Computed values

Calculations on Ag₂PdSn in Pm (-1.5% biaxial strain in the (100) plane) with CHGNet 0.3.0 (machine-learned potential) (remark: doubtful: it relaxed to a cell whose proportions differ from the given one's by over 8%) yield an elastic strain energy of 1.766 meV per atom and an average in-plane stress (tensile positive) of -0.953 GPa.